DFT results

Formula, Space group, System, Theory, Remark, Result
AuK₅As₂, #194, -, r²SCAN+SOC, "The undoped crystal's own electrons and holes change the coefficient by 10 μV/K or more up to 10¹⁸ per cm³ at 600 K and up to 10¹⁹ at 900 K, and the second set's often at heavier doping and lower temperature too. Those values, of which some even have their sign reversed, hang on the gap, and on giving electrons and holes the same relaxation time. r2SCAN usually makes a gap too narrow. HSE06 gives these bands a gap of 1.00 eV", undoped Seebeck coefficient with scattering by density of states (600 K) -570 μV/K; undoped Seebeck coefficient with scattering by density of states (900 K) -372 μV/K
Sr₃P₆O₆N₈, #147, electrons as charge carriers, r²SCAN+SOC, -, "highest power factor over relaxation time (with a coefficient of at least 100 microvolt per K, 300 K) 3.2 ×10¹⁰ W/(m K² s)"
SnCuBiS₄, #74, electrons as charge carriers, r²SCAN+SOC, "The undoped crystal's own electrons and holes change the coefficient by 10 μV/K or more up to 10¹⁹ per cm³ at 300 K, up to 10²⁰ at 600 K and up to 10²⁰ at 900 K, and the second set's often at heavier doping and lower temperature too. Those values hang on the overlap, and on giving electrons and holes the same relaxation time. r2SCAN can close a real gap. HSE06 gives these bands a gap of 0.29 eV", "highest power factor over relaxation time (with a coefficient of at least 100 microvolt per K, 900 K) 20 ×10¹⁰ W/(m K² s)"
YLa₃O₆, #148, -, DFT (r2SCAN), -, specific heat at 300 K 0.358 J/(g K)
PtCa₂O₄, #55, p-type carriers, HSE06+SOC, -, Seebeck coefficient at 300 K (doping 1e+18 per cm³) 641 μV/K; Seebeck coefficient at 300 K (doping 1e+19 per cm³) 443 μV/K; Seebeck coefficient at 300 K (doping 1e+20 per cm³) 254 μV/K; Seebeck coefficient at 300 K (doping 1e+21 per cm³) 100 μV/K
SnLaBa₂S₅, #36, p-type carriers, HSE06+SOC, -, Seebeck coefficient at 300 K (doping 1e+18 per cm³) 4 μV/K; Seebeck coefficient at 300 K (doping 1e+19 per cm³) 4 μV/K; Seebeck coefficient at 300 K (doping 1e+20 per cm³) 0 μV/K; Seebeck coefficient at 300 K (doping 1e+21 per cm³) -2 μV/K
BiLa₃O₃, #12, evaluated at temperature T = 600 K, DFT (r2SCAN), -, cubic forces at classical thermal displacements percent of harmonic 23; four phonon percent of heat carrying phonons scattering 12; tunnelling percent of conductivity 23
LiMnO₅P, #2, -, r²SCAN+U and HSE06, -, strongest infrared line 564 cm-1; strongest infrared line's intensity 2732 km/mol; total infrared intensity 11023 km/mol; highest polar longitudinal frequency 1177 cm-1